DFT results

We ran HSE06@PBE on SnSiO₄ in C222₁ (+2% biaxial strain in the (001) plane, other dimensions held) and found that its calculated energy band gap is 4.88 eV.
When antifluorite K₂PtBr₆ is calculated with PW91, the calculated energy band gap is 0.87 eV.
We ran HSE06@PBE on PbSO₃ in P2₁/m and found that its calculated energy band gap is 4.43 eV.
When the Fe-Co-Pd compound FeCo₅Pd₂ in P3m1 is calculated with GGA-PBEsol, the calculated energy band gap is 0.00 eV.
When LiBiZr2O6 in C2/m is calculated with GGA-PBE, the calculated energy band gap is 2.64 eV.
When InGaSe2 in P-6m2 (-0.8% biaxial strain in the (0001) plane) is calculated with HSE06@PBE, the calculated energy band gap is 1.42 eV.
We ran GGA-PBEsol on InGaPAs in P3m1 (+1% biaxial strain in the (11-20) plane, other dimensions held) (remark: doubtful: the gap is so narrow that the bands may be crossed or inverted) and found that its calculated energy band gap is 0.13 eV.
When HfNbTi2Si4 in Pmmm (at 2 GPa) is calculated with GGA-PBE, the calculated energy band gap is 0.00 eV.
We ran mBJ on MgCdZn₂O₄ (magnesium cadmium zinc oxide) in P3m1 (at 8 GPa) and found that its calculated energy band gap is 2.22 eV.
We ran revPBE on the Nb-Mo-Al compound Nb₃Mo₃Al₂ in R32 (-2% biaxial strain in the (0001) plane) and found that its calculated energy band gap is 0.00 eV.
We ran LDA on a nanosheet of NbMoS₄ (niobium molybdenum sulfide) (+2% biaxial strain in its plane) and found that its calculated energy band gap is 0.00 eV.
We ran PBE0@PBE on CdPbO₂ (cadmium lead oxide) in P4mm and found that its calculated energy band gap is 2.15 eV.
When Ba₂MnHgS₄ (barium manganese mercury sulfide) in P4/mmm (no spin) is calculated with GGA-PBE, the calculated energy band gap is 0.00 eV.
We ran PW91 on CdZnO₂ (cadmium zinc oxide) in Pmc2₁ (+1.5% uniaxial strain along [100], other dimensions held) and found that its calculated energy band gap is 0.19 eV.
When HfZrTi₂O₈ (hafnium zirconium titanium oxide) in Cmm2 (+0.5% uniaxial strain along [100]) is calculated with HSE, the calculated energy band gap is 3.89 eV.
We ran GGA-PBE on Li₂Ga₂SeTe₃ in Fmm2 (at 4.5 GPa) (remark: doubtful: the gap is so narrow that the bands may be crossed or inverted) and found that its calculated energy band gap is 0.02 eV.